Computed values

low quartz (silicon dioxide), vanadium dopant on a Si site, charge 0, spin 1/2, about C2 symmetry, nucleus: O with 1 Si at 1.62 Å and 1 V at 1.76 Å, 1.76 Å from the atom with the most spin, mean of 2 alike / r2SCAN on HSE06 geometries / ¹⁷O quadrupole coupling constant -3.09 MHz / Voronoi spin population of the atom 0.012 electrons
alpha-aluminium oxide, (Va_Al–C_Al) defect complex, charge +1, spin 3/2, about C1 symmetry, nucleus: O with 4 Al at 1.85 to 2.07 Å, 2.44 Å from the atom with the most spin / HSE06 hybrid DFT (remark: a state with opposed spins is lower; the ground state is unsure; the sign means little, as η is near 1) / ¹⁷O quadrupole coupling constant 0.82 MHz / asymmetry of the EFG tensor 0.93
monoclinic gallia, Mn_Ga defect, charge +1, spin 3/2, on the Ga site with 6 O at a mean 2.00 Å, about Cs symmetry, nucleus: O with 3 Ga at 1.89 to 2.13 Å and 1 Mn at 1.92 Å, 1.92 Å from the atom with the most spin / r2SCAN on HSE06 geometries (remark: the sign means little, as η is near 1) / ¹⁷O quadrupole coupling constant 2.74 MHz
ZnGaInO$_4$ [No. 10], technetium substitutional on gallium, Ga and Zn ordered in rows, charge +3, spin 1/2, about Cs symmetry, nucleus: O with 1 Tc at 1.76 Å, 1 Ga at 2.09 Å and 1 Zn at 2.23 Å, 1.76 Å from the atom with the most spin, mean of 2 alike / r2SCAN on HSE06 geometries / ¹⁷O quadrupole coupling constant -3.06 MHz / Voronoi spin population of the atom 0.020 electrons